Calculated properties

compound  symmetry  theory  remark  result
HfPdCuGe2  I-4m2  PET-OMat-S (machine-learned potential)  -  shear modulus (Hill average) 23.75 GPa; Young's modulus (Hill average) 67.31 GPa; elastic constant C11 141.2 GPa; elastic constant C12 132.2 GPa; elastic constant C13 123.3 GPa; elastic constant C33 190.0 GPa
Au5AgGa  P4/mmm  PBEsol  -  shear modulus (Hill average) 20.96 GPa; Young's modulus (Hill average) 59.89 GPa; elastic constant C11 163.3 GPa; elastic constant C12 135.4 GPa; elastic constant C13 129.4 GPa; elastic constant C33 147.8 GPa
Al5N2As3  Imm2  PET-MAD-S 1.6 (machine-learned potential)  -  shear modulus (Hill average) 62.71 GPa; Young's modulus (Hill average) 156.9 GPa; Poisson's ratio (Hill average) 0.251; longitudinal speed of sound in a polycrystal 7.028 km/s; transverse speed of sound in a polycrystal 4.050 km/s; elastic Debye temperature 522.4 K
NaAl2BiO6  R3  MACE-MPA-0 (machine-learned potential)  -  shear modulus (Hill average) 76.73 GPa; Young's modulus (Hill average) 195.7 GPa; elastic constant C11 291.4 GPa; elastic constant C12 126.6 GPa; elastic constant C13 75.38 GPa; elastic constant C33 205.8 GPa
SrTeF6  C2/m  PBEsol  -  shear modulus (Hill average) 13.68 GPa; Young's modulus (Hill average) 31.29 GPa; Poisson's ratio (Hill average) 0.144; longitudinal speed of sound in a polycrystal 3.280 km/s; transverse speed of sound in a polycrystal 2.116 km/s
Sc4Al2CN  P-3m1  PET-MAD-S 1.6 (machine-learned potential)  -  shear modulus (Hill average) 61.05 GPa; Young's modulus (Hill average) 148.9 GPa; elastic constant C11 170.4 GPa; elastic constant C12 54.24 GPa; elastic constant C13 35.78 GPa; elastic constant C33 205.7 GPa
BaPt2Al2  I4/mmm  SevenNet-0 (machine-learned potential)  -  shear modulus (Hill average) 16.34 GPa; Young's modulus (Hill average) 45.61 GPa; elastic constant C11 86.33 GPa; elastic constant C12 52.13 GPa; elastic constant C13 75.05 GPa; elastic constant C33 118.8 GPa
ordered Ta0.25Nb0.75B  Cm  PET-OMat-S (machine-learned potential)  -  shear modulus (Hill average) 192.9 GPa; Young's modulus (Hill average) 464.7 GPa; Poisson's ratio (Hill average) 0.205; longitudinal speed of sound in a polycrystal 7.570 km/s; transverse speed of sound in a polycrystal 4.614 km/s; elastic Debye temperature 671.8 K
Ir4Sn3Pb5  P-43m  HSE06  -  shear modulus (Hill average) 28.76 GPa; Young's modulus (Hill average) 79.32 GPa; highest zone-centre vibration of the computed cell 152.6 cm⁻¹; energy of mixing from IrSn2 and IrPb2 in the Fm-3m structure 23.38 meV/atom; Poisson's ratio (Hill average) 0.379; longitudinal speed of sound in a polycrystal 3.367 km/s
CsKBi2O4  C2  MACE-MPA-0 (machine-learned potential)  -  shear modulus (Hill average) 7.34 GPa; Young's modulus (Hill average) 18.98 GPa; highest zone-centre vibration of the computed cell 523.0 cm⁻¹; energy of mixing from KBiO2 and CsBiO2 in the C2/c structure 19.36 meV/atom; Poisson's ratio (Hill average) 0.293; longitudinal speed of sound in a polycrystal 2.126 km/s
rock-salt CaTe  Fm-3m  LDA  -  shear modulus (Hill average) 27.59 GPa; Young's modulus (Hill average) 68.61 GPa; elastic constant C11 104.9 GPa; elastic constant C12 14.37 GPa; elastic constant C44 19.58 GPa; highest zone-centre vibration of the computed cell 182.1 cm⁻¹
LiAgAl2Te2Se2  C2  PET-OMat-S (machine-learned potential)  -  shear modulus (Hill average) 16.60 GPa; Young's modulus (Hill average) 43.57 GPa; highest zone-centre vibration of the computed cell 376.0 cm⁻¹; energy of mixing from LiAgAl2Se4 and LiAgAl2Te4 in the I-42m structure 6.292 meV/atom; Poisson's ratio (Hill average) 0.313; longitudinal speed of sound in a polycrystal 3.711 km/s
Cd5ZnS2Te4  P3m1  PBEsol  -  shear modulus (Hill average) 15.86 GPa; Young's modulus (Hill average) 42.78 GPa; elastic constant C11 71.75 GPa; elastic constant C12 34.79 GPa; elastic constant C13 32.33 GPa; elastic constant C33 81.74 GPa
ordered Mg2Sn0.5Si0.5O4  F-43m  PET-OMat-S (machine-learned potential)  -  shear modulus (Hill average) 81.19 GPa; Young's modulus (Hill average) 205.9 GPa; highest zone-centre vibration of the computed cell 759.3 cm⁻¹; energy of mixing from Mg2SiO4 and Mg2SnO4 in the Fd-3m structure 30.58 meV/atom; Poisson's ratio (Hill average) 0.268; longitudinal speed of sound in a polycrystal 7.893 km/s
RuNiCuGa  F-43m  PET-OMat-S (machine-learned potential)  -  shear modulus (Hill average) 61.20 GPa; Young's modulus (Hill average) 165.5 GPa; elastic constant C11 220.6 GPa; elastic constant C12 169.2 GPa; elastic constant C44 108.0 GPa; Poisson's ratio (Hill average) 0.352
CaSnN2O8  C2/m  MACE-MPA-0 (machine-learned potential)  doubtful: the cell is unstable against strain in DFT  shear modulus (Hill average) 40.75 GPa; Young's modulus (Hill average) 105.1 GPa; Poisson's ratio (Hill average) 0.290; longitudinal speed of sound in a polycrystal 6.148 km/s; transverse speed of sound in a polycrystal 3.343 km/s; elastic Debye temperature 485.7 K